DFT results

* Zr₃Ru₂Si₄ in C2/m: PET-MAD-S 1.6 (machine-learned potential) bulk modulus 156 GPa
* Nb₃TaCo₄Si₄ in Pmm2: PBEsol density 8.388 g/cm³, mean distance to the nearest neighbour 2.539 Å, lattice constant a 3.524 Å, lattice constant b 3.820 Å, lattice constant c 11.88 Å, mean distance from Nb to its 12 nearest neighbours 2.666 Å